| Formula | Symmetry | Theory | Density [g/cm³] | Energy above competing phases [meV/atom] | Cohesive energy [eV/atom] | States at Fermi level [per eV per atom] |
|---|---|---|---|---|---|---|
| ScHfPt6 | Fm-3m | r²SCAN | 18.20 | -5 | 6.71 | 0.42 |